We ran transition-state theory on rev-vdW-DF2//r²SCAN+rVV10 (no better than guessing on published processes) on the initial uptake of Si2Cl6 after the inhibitor (dimethylamino)trimethylsilane (100 Pa; a full layer wherever it stays) on bare Cu(111) vs. methylated a-SiO2 as a SiOCH model (2.8 nm⁻² Si-CH3, 1.4 nm⁻² OH) (P_prec = 10 Pa) (remark: this method missed its lab check on sticking probabilities; first steps on ideal surfaces, not a film's selectivity; one patch of a glass that a learned potential made; the slab may have a lower form; this approach missed its lab check on selectivity; uptake on Cu(111) may be too low; uptake on SiOCH may be too low) and found that its decadic logarithm of the uptake rate ratio r(Cu(111))/r(SiOCH) at 250 °C is 7.3 and its decadic logarithm of the uptake rate ratio r(Cu(111))/r(SiOCH) at 400 °C is 5.9.